Simulation summary

formula, symmetry, case, functional, remark, result
ZrNb₃N₄, P6̄m2, -, r2SCAN+D3(BJ)-ATM+SOC, -, calculated energy band gap 0.00 eV
Ge₄Sn₂SeTe₅, Cm, -, HISS, "doubtful: the cells may differ in a second way, such as a distortion that only some of them made, so their differences needn't come from the stated change", electron effective mass m* 0.26 m₀
BaSrPtSi, -, "thin film exposing the (112̄0) face, roughly 11 angstroms thick, using the ordered phase's crystallographic axes, outermost barium atoms replaced by lanthanum", HISS+SOC, -, calculated energy band gap 0.00 eV
HfZrPtSe₆, P3m1, "Br incorporated on the Se sublattice (site 6 of 6), substitution level 1/24", rVV10, -, density of states within about 0.4 eV of the Fermi energy 0.286 states/eV per atom
K2CuO2, I4/mmm, -, SevenNet-0 (machine-learned potential), without LO-TO splitting, highest-frequency Γ mode without LO–TO splitting 728 cm-1
LuScC₃N₆, R3, -, PET-OMAD-S (machine-learned potential), -, volume 14.1 A^3/atom
NbS2H, -, sheet, HSE06, -, ionization potential 7.21 eV
Ni7Cu2, P-31m, "(11-20) surface, 8.5 Å film", HSEsol, "doubtful: the cells may be in different spin or electronic states, so their differences needn't come from the stated change", E_vac − E_F 4.37 eV
In₃Ga₂Al₃As₈, Cm, "S incorporated on the As sublattice (site 4 of 8), substitution level 1/24", r2SCAN, -, a-axis length 7.168 Å; lattice parameter b 4.134 Å; c-axis lattice parameter 27.05 Å; avg. dopant–NN distance (4 neighbors) 2.522 Å; volumetric strain based on volume per atom 0.322 %
Ba₂Zn₃In₂, C2/m, "Al incorporated on the Zn sublattice (4-fold site), substitution level 1/12", PBEsol, -, density of states within about 0.4 eV of the Fermi energy 0.722 states/eV per atom
NiAl₂, Immm, -, PBEsol+DMFT, -, largest paramagnetic-state d-shell local moment at long times 0.011 μ_B; largest instantaneous d-shell moment m_inst 0.964 μ_B; mass enhancement m*/m 1.099
Zr₂Ni₂Ag, P4/mbm, -, HSE06, -, density of states within about 0.2 eV of the Fermi energy 0.573 states/eV per atom
MgLa₂CoC, P4/mmm, "B incorporated on the C sublattice, substitution level 1/6", HISS, -, density of states within about 0.4 eV of the Fermi energy 0.485 states/eV per atom
W2B, I4/mcm, "Zr substituting for W, 1 in 16", HSE06, -, density of states within about 0.4 eV of the Fermi energy 0.396 states/eV per atom
BiTeSe₄, P1̄, "Ge incorporated on the Bi sublattice, substitution level 1/6", rVV10, -, density of states within about 0.4 eV of the Fermi energy 0.522 states/eV per atom
BaMo3Te3, P63/m, -, HSE06, doubtful: it includes the strain energy of another functional's geometry, ΔE_f -0.72 eV atom⁻¹
BaAg₃Sb₂ (110) surface, C2/m, 4.4 Å slab, r2SCAN, -, mean nearest-neighbour (NN) spacing 2.858 Å; film thickness measured between the outermost atomic centers 2.885 Å; smallest interatomic separation 2.727 Å
La₁₂Y₃In, P4/mmm, "neutral La on the Y site (site 1 of 2), 32-atom supercell", HSE06, -, density of states within about 0.4 eV of the Fermi energy 1.171 states/eV per atom
Ba2ZnSn, Fm-3m, "Sr substituting for Ba, 1 in 16", r2SCAN, -, a-axis length 8.361 Å; avg. dopant–NN distance (8 neighbors) 3.522 Å; volumetric strain based on volume per atom -0.851 %
ScIn₃S₆, R3, "Ga incorporated on the In sublattice (site 1 of 3), substitution level 1/12", DD-RSH-CAM, -, calculated max. energy gap near E_F 2.485 eV; calculated highest occupied to lowest unoccupied eigenvalue gap 2.485 eV
Pt₂In₃, P3̄m1, "Hf incorporated on the In sublattice (6-fold site), substitution level 1/18", r2SCAN+rVV10, -, substitutional energy -0.71 eV
PdAg3, P63/mmc, "neutral Pd-on-Ag antisite, 24-atom cell, Pd-rich", AM05, doubtful: it includes the strain energy of another functional's geometry, defect formation enthalpy ΔH_f 0.10 eV
PbAt₂, P6₃mc, "two-dimensional structure, 1L nanosheet", rVV10, -, electron effective mass m* 0.19 m₀
BaIrGe (001) surface, P2₁3, 10.1 Å slab, PBEsol, -, E_vac − E_F 2.81 eV